First-principles data

Task: estimate the PBEsol ΔSCF on r²SCAN+rVV10 geometries result for a surface Ti atom (bonded to 5 N, and to C of the adsorbate; 0.1 Å below the adsorbate-free surface's top heavy atom) beside intact adsorbed CF2 on pristine TiN(100) (surface coverage 0.86 nm⁻²) (remark: its lab check passed, but had no case like this).
Answer: binding energy offset of the titanium 2p3/2 photoemission peak from the substrate's own peak 0.03 eV